Simulation summary

The removal of one surface atom as SiI2(g) on Si(111):H, one H on each top Si atom, after substituting I for 7.8 H per nm² (simulation cell with a 1.15 nm² cross-section parallel to the surface) was studied in rev-vdW-DF2//r2SCAN+rVV10 (remark: not checked against measurements; an upper bound), where its lowest removal energy found among the sites, with any ligands supplied by the surface equals 4.27 eV.